formula & symmetry & case & functional & density of states N(E) averaged over approximately E$_F$ ± 0.4 eV [states/eV per atom] \\
\hline
Ti2SiGe & Pmmm & - & LDA & 0.645 \\
PtInGa & F-43m & Pt-site Pd (Pd$_\text{Pt}$), substituted fraction x = 1/8 & PBE & 0.425 \\
ZrTiN2 & P-6m2 & Ta substituting for Zr, 11.1% Ta & r2SCAN & 0.324 \\
TiTaAl$_6$ & P4/mmm & Ta-site W (W$_\text{Ta}$), substituted fraction x = 1/4 & WC & 0.292 \\